DFT results

When an Os substitutional (OsC) in cubic diamond (C) (charge -1, spin 1/2, about C3v symmetry, nucleus: C with 4 C at 1.51 to 1.55 Å, 3.82 Å from the atom with the most spin, mean of 3 alike) is calculated with hybrid DFT (HSE06), the smallest-magnitude principal value of the ¹³C hyperfine tensor is 39.8 MHz, the middle principal component of the carbon-13 HFC tensor (ordered by magnitude) is 40.2 MHz, the A(¹³C) principal value (largest in magnitude) is 46.3 MHz and the part of the ¹³C hyperfine constant a_iso due to core-electron spin polarization is -1.33 MHz. When the O-Si pair (OC–SiC) in 4H-SiC (P63mc) (4H polytype, charge +1, spin 1/2, on the hexagonal site of C and the quasi-cubic site of C, about Cs symmetry, nucleus: C with 4 Si at 1.88 to 1.89 Å, 4.64 Å from the atom with the most spin) is calculated with hybrid DFT (HSE06) (remark: this charge is never the stable one), the smallest-magnitude principal value of the ¹³C hyperfine tensor is 14.6 MHz, the middle principal component of the carbon-13 HFC tensor (ordered by magnitude) is 14.8 MHz, the A(¹³C) principal value (largest in magnitude) is 18.9 MHz and the part of the ¹³C hyperfine constant a_iso due to core-electron spin polarization is -1.11 MHz.